Crystal & Symmetry & Case & Theory & Density of states within about 0.4 eV of the Fermi energy [states/eV per atom] \\
\hline
monoclinic Zr$_{4}$S$_{5}$SeTe$_{2}$ & No. 6 & $\mathrm{As_{S}}$ (site 5 of 5), 1 in 15 & rVV10 & 0.181 \\